{"formula": "excess B atom in non-crystalline Ru37Ta37N26", "case": "relaxed from the largest voids, site-averaged", "xc": "DFT (r2SCAN)", "remark": "a learned potential made the glass", "q_Bader(B) at the energy minimum [e]": 0.44, "Bader volume of B at its equilibrium site [Å^3]": 7.1, "magnetic moment of B at rest (not at a saddle point) [μ_B]": 0, "relaxed NN distance around B [Å]": 1.58}
{"formula": "excess B atom in non-crystalline Ti42Si8N50", "case": "relaxed from the largest voids, site-averaged", "xc": "DFT (r2SCAN)", "remark": "a learned potential made the glass", "q_Bader(B) at the energy minimum [e]": 0.78, "Bader volume of B at its equilibrium site [Å^3]": 7.2, "magnetic moment of B at rest (not at a saddle point) [μ_B]": 0, "relaxed NN distance around B [Å]": 1.47}
{"formula": "an extra B atom in amorphous TiN", "case": "in one cell, at the most stable site, with nearby atoms N 1.49, Ti 2.14, Ti 2.23, Ti 2.33, Ti 2.38, Ti 2.56, Ti 2.73 Å away", "xc": "DFT (r2SCAN)", "remark": "a most stable site has a host atom moved to another place, and a lower one may have been missed; a learned potential made the glass", "Bader effective charge of B [e]": -0.39, "estimated partial volume per B atom [Å^3]": 1.4, "displacement of the most displaced host atom (N) [Å]": 2.35}
{"formula": "VSi2", "sg": "P6222", "case": "interstitial B, most stable site, B next to 4 Si and 4 V", "xc": "DFT (r2SCAN)", "net Bader charge of boron [e]": -2.44, "volume of the B atom's Bader basin [Å^3]": 12.8}
{"formula": "cubic boron nitride", "case": "(C_B–C_B) defect complex, q = 0", "xc": "DFT (r2SCAN)", "atoms-in-molecules (AIM) charge of one boron atom 3.8 Å from the defect's center [e]": 2.20}
{"formula": "one boron atom introduced into the amorphous Ti35Si22N43 structure", "case": "in one cell, at the highest saddle of the easiest endless path, with nearby atoms N 1.90, Si 1.96, Ti 2.03, Si 2.09, Ti 2.16, Ti 2.24 Å away", "xc": "DFT (r2SCAN)", "remark": "a learned potential made the glass", "Bader effective charge of B [e]": -1.23, "estimated partial volume per B atom [Å^3]": 7.9, "ΔM_cell on adding B [μ_B]": -0.46, "displacement of the most displaced host atom (Ti) [Å]": 0.56}
{"formula": "aluminium nitride", "case": "(B_Al–S_N) defect complex, charge +1, atom: B with 3 N at 1.60 Å and 1 S at 2.06 Å, part of the defect", "xc": "DFT (r2SCAN)", "QTAIM atomic charge of B in the ground state [e]": 2.09}
{"formula": "β-Si3N4 (0001) with surface densities of 6.0 nm⁻² for NH2 and 6.0 nm⁻² for NH", "case": "B atom (in BClH3N2; bonded to N and Cl, and to N of the surface) of the adsorbed product of the step N-BCl2* + N2H4 → N-BCl(NHNH2)* + HCl (earlier: BCl3 binds at N-H and loses Cl as HCl), 0.67 nm⁻² coverage", "xc": "r2SCAN on r2SCAN+rVV10 geometries", "remark": "the product may have lower forms", "Q_Bader of B (ground state) [e]": 2.17, "Bader charge of B with the core hole (hole charge included) [e]": 1.27, "extra electrons in the adsorbate's Bader volumes with the core hole relative to the ground state (overestimate of charge transfer)": 0.71}
{"formula": "PtAl2", "sg": "Fm-3m", "case": "B trapped at a vacancy of Pt, B next to 8 Al", "xc": "DFT (r2SCAN)", "net Bader charge of boron [e]": -3.14, "volume of the B atom's Bader basin [Å^3]": 25.4}
{"formula": "excess B atom in non-crystalline Ru80P20", "case": "relaxed from the largest voids, site-averaged", "xc": "DFT (r2SCAN)", "remark": "a learned potential made the glass", "Bader charge of B at the saddle point of the lowest-barrier hop [e]": 0.03, "V_B(B) at the TS of the lowest-E_a hop [Å^3]": 6.9, "m_B at the transition state (TS) of the lowest-barrier hop [μ_B]": 0, "nearest-neighbor distance of B at the saddle point of the lowest-barrier hop [Å]": 2.02}
{"formula": "bare W(110)", "case": "B atom (in B2H5; bonded to 4 H and B) of the adsorbed product of the step B2H6 → H* + B2H5* (B2H6 dissociates at its B-H bond), coverage 0.88 per nm²", "xc": "r2SCAN on r2SCAN+rVV10 geometries", "remark": "the product may have lower forms", "Q_Bader of B (ground state) [e]": 1.76, "Bader charge of B with the core hole (hole charge included) [e]": -0.28, "extra electrons in the adsorbate's Bader volumes with the core hole relative to the ground state (overestimate of charge transfer)": 0.81}
{"formula": "molybdenum mononitride", "sg": "Pnma, No. 62", "case": "V_Mo–B complex, B coordinated by 3 N", "xc": "DFT (r2SCAN)", "net Bader charge of boron [e]": 2.07, "volume of the B atom's Bader basin [Å^3]": 2.4}